Calculated properties

## hydroxylated hexagonal La2O3(0001) at a coverage of 10.0 OH per nm², band of the bend of OH bonded to two La (the highest in wavenumber of 3 such; one mode per cell) at the reacting site before the step O-H* + HfCl4 → O-HfCl3* + HCl, cell area 1.2 nm²
rev-vdW-DF2 results
remark: such values missed their lab check in r2SCAN+rVV10; one of several forms of this termination
harmonic vibrational frequency: 746 1/cm

## a-InGaZnO (In:Ga:Zn = 5:1:6), O atom (bonded to 2 Ga and 1 Zn; to 2 In and 2 Ga without the defect; 1.59 Å from the defect) at interstitial H (charge -1; as a hydroxyl; nearest metals In at 2.6 Å, In at 2.6 Å, In at 2.6 Å, Ga at 2.7 Å and Zn at 2.9 Å)
LAK on r2SCAN geometries results
remark: such values missed their lab check; a learned potential made the glass; it may ionize in a larger cell; metals trap two of the electrons, and in HSE06 such forms are almost never as stable as charge +1; includes a lasting rearrangement of the glass
C_Q(¹⁷O): -3.17 MHz

## the reaction SiH3CH3* → CH3* + SiH3* on Co/Si-terminated CoSi2(110)
optB88-vdW//rev-vdW-DF2 results
remark: not checked against measurements
ΔE_rxn (species adsorbed separately): -0.69 eV

## Pca2_1 Hf0.5Zr0.5O2(111) ferroelectric capacitor with Rh(111) electrodes under short-circuit boundary conditions, 6 cation planes thick, ordered alloy, fcc Rh strained to fit the film, abrupt single-domain model, polarization counted from cubic fluorite, with 1/2 O added for each outermost cation at its top interface, polarized toward the top interface, planes counted from the interface that the polarization points away from
r2SCAN+rVV10 results
remark: not checked against measurements
out-of-plane polar off-centering of cations relative to anions in cation plane 1: 0.17 angstrom
out-of-plane polar off-centering of cations relative to anions in cation plane 2: 0.21 angstrom
out-of-plane polar off-centering of cations relative to anions in cation plane 3: 0.21 angstrom
out-of-plane polar off-centering of cations relative to anions in cation plane 4: 0.20 angstrom
out-of-plane polar off-centering of cations relative to anions in cation plane 5: 0.21 angstrom
out-of-plane polar off-centering of cations relative to anions in cation plane 6: 0.25 angstrom

## beta-SiC, Au substituting for Si (Au(Si)), 3C polytype, charge -1, spin 1, about C3v symmetry, nucleus: Si with 4 C at 1.82 to 1.90 Å, 3.06 Å from the atom with the most spin, mean of 3 alike
HSE results
remark: the ground state is unsure; the isotropic part lacks core polarization
²⁹Si isotropic hyperfine coupling constant: -6.12 MHz
silicon-29 dipolar hyperfine coupling constant (A∥ − A_iso)/2: -0.49 MHz

## diamond(100)-2×1 with two H per surface dimer, one on each atom, etch step (*C)CH3 + H(g) → *C• + CH4(g) (H• breaking the last C-C back bond; once the site has reacted with 2 H2), 1.01 nm² surface cell
ωB97M-V//r2SCAN+rVV10 with a CCSD(T) cluster correction results
remark: not checked against measurements
adsorption energy of the unreacted molecule (negative = exothermic): 0.00 eV

## amorphous In-Zn-O with In:Zn = 1:1, O atom (neighbours In at 2.05 Å (which has 5 O), In at 2.09 Å (5 O), In at 2.21 Å (6 O)), pristine, quenched model 7, 1 eV broadening, energies calibrated against the measured ZnO peak
r2SCAN with half a core hole results
remark: not checked against measurements; a learned potential made the glass
O K-edge absorption intensity at the top of peak 1 of 4 (as a cross section): 0.83 Mb
maximum cross-section σ_max of O K-edge absorption peak 2 of 4: 0.82 Mb
maximum cross-section of the 3rd of 4 peaks in the O K-edge absorption spectrum: 0.81 Mb
O K-edge XAS intensity at the top of peak 4 of 4 (as a cross section): 0.47 Mb

## CN overlayer on Rh(100), surface cell area 1.16 nm²
rev-vdW-DF2 results
remark: lies above a mixture of thinner and denser layers in rev-vdW-DF2
adlayer formation energy per adsorbate at 7.7 nm⁻², from CH4(g), NH3(g) and H2(g): 1.97 eV
adlayer formation energy per adsorbate at 11.2 nm⁻², from CH4(g), NH3(g) and H2(g): 2.67 eV
adlayer formation energy per adsorbate at 12.0 nm⁻², from CH4(g), NH3(g) and H2(g): 2.86 eV